Computed values

MgZn₂S₂Se in No. 119 by DFT-PBE -> mean electron mass 0.17 m_e